formula & space group & functional & bulk modulus [GPa] \\
\hline
monoclinic Be35TcO36 & Cm & DFT (r2SCAN) & 219 \\
cubic TiNbTc2 & Fm-3m & DFT (r2SCAN) & 234 \\